DFT results

formula; case; method; integrated spin density summed over all Al sites [electrons]; integrated spin density summed over all Mg sites [electrons]; integrated spin density summed over all O sites [electrons]; integrated spin density summed over all Y sites [electrons]
alpha-alumina; Y-Mg pair (Y_Al–Mg_Al), spin-1/2 center with charge 0 and roughly C1 symmetry; r²SCAN on HSE06 geometries; -0.02; 0.00; 1.00; 0.01